Formula & Case & Functional & Mean bond length from Hf to the ligand's alcohol O [Å] & avg. d(Hf–O_carboxyl) [Å] & Average Hf–OH bond length [Å] & d_avg(Hf–OH₂) [Å] & Number of hydrogen bonds donated to outer-sphere water molecules & Number of hydrogen bonds accepted from outer-sphere water molecules \\
\hline
aqueous [Hf(C4H3O6)(OH)(H2O)4] & square antiprismatic, singlet, ligand bound by 1 alcohol O and 2 carboxyl O, protonated at alcohol O; ligand, in any protonation state: L-tartrate & B3LYP-D4/C-PCM with 12 explicit outer waters & 2.104 & 2.215 & 2.135 & 2.288 & 6 & 7 \\